DFT (r2SCAN) gives Nb2AlScO8 in C222 (+3.6% (010) biaxial strain) (remark: doubtful) an average electron effective mass of 0.54 mₑ.
DFT (PBEsol) predicts that HfGeO4 in P-421m (-1.2% (001) biaxial strain) has an average electron effective mass of 0.46 mₑ.
DFT (r2SCAN) gives Ti2HfPb3O9 in Cmmm (at p = 2 GPa) (remark: doubtful) an average electron effective mass of 0.78 mₑ.
PBE+D3(BJ) gives Ga4In4SSe7 in P3m1 an average electron effective mass of 0.11 mₑ.
DFT (r2SCAN) gives GaAlSc4N6 in C2 (at the lattice parameters of Sc4AlInN6) (remark: doubtful) an average electron effective mass of 0.40 mₑ.
PBE+D3 predicts that GaInO3 in Cm (-1.5% strain applied along the [010] axis) has an average electron effective mass of 0.16 mₑ.
DFT (r2SCAN) gives AlInCdO4 in R3m (+1.6% (11-20) biaxial strain) an average electron effective mass of 0.25 mₑ.
DFT (PBEsol) predicts that AlScN2 in P3m1 (remark: doubtful) has an average electron effective mass of 1.13 mₑ.
DFT (PBE) predicts that Al2YLaO6 in R32 (-0.5% (0001) biaxial strain) has an average electron effective mass of 1.28 mₑ.
rev-vdW-DF2 predicts that Ga4Se3S in P3m1 (-3% (0001) biaxial strain) (remark: doubtful) has an average electron effective mass of 0.38 mₑ.
DFT (PBE) gives Nb2Pd3Se8 in Pbam (at p = 3 GPa) an average electron effective mass of 0.50 mₑ.
rSCAN predicts that Cu2GaAlSe4 in I-4 (-1.5% uniaxial strain along [001]) has an average electron effective mass of 0.11 mₑ.
r2SCAN+rVV10 predicts that BaLuPI2 in P-6m2 (at p = 6 GPa) has an average electron effective mass of 1.21 mₑ.
rSCAN gives LaNbO4 in P-4m2 (remark: doubtful) an average electron effective mass of 0.71 mₑ.
DFT (PBE) predicts that Al2PSb in R3m has an average electron effective mass of 0.15 mₑ.
DFT (PBE) predicts that Cd3HgZn2S6 in Cm (+1.2% uniaxial strain along [100]) has an average electron effective mass of 0.11 mₑ.